ordered Hf₀.₅Zr₀.₅ (P3̄m1) was studied in PET-OMAD-S (machine-learned potential), where its ΔE_mix vs. P6/mmm Zr and P6/mmm Hf equals -2.241 meV atom⁻¹.